Computed values

| Crystal | Symmetry | Functional | E_f [eV per atom] |
|---|---|---|---|
| Ac5As2ClO10 | C2/m, monoclinic | r²SCAN | -3.10 |
| CaCe3P4 | Cmmm | r²SCAN | -1.65 |
| C2V5 | C2/c, monoclinic | r²SCAN | -0.45 |
| C4CrTa2Y | Cmcm, orthorhombic | r²SCAN | -0.46 |
| Br2Cl4K2Ta | C2/m, monoclinic | r²SCAN+rVV10 | -1.79 |
| Rh5Sc6 | Immm, orthorhombic | r²SCAN | -0.95 |
| Bi2S5Tl4 | Pnma, orthorhombic | r²SCAN+rVV10 | -0.49 |
| Nb4WSi3 | I4/mcm | r²SCAN | -0.63 |
| Ti4Cu3Zn2 | C2/m | r²SCAN | -0.13 |
| CuGa2Rh | Cmme, orthorhombic | r²SCAN | -0.47 |
| Y2Pd2Pt4B | I4/mmm | r²SCAN | -1.02 |
| LaRh3Sn2 | P6/mmm, hexagonal | r²SCAN | -0.71 |
| LiBF4·H2O | Pnna | r²SCAN | -2.48 |
| mullite-type Mn2NdO5 | - | r²SCAN+U | -2.62 |
| Ca3Cu2Ir | Pnma, orthorhombic | r²SCAN | -0.21 |
| Sc3Co4P4 | Immm | r²SCAN | -1.07 |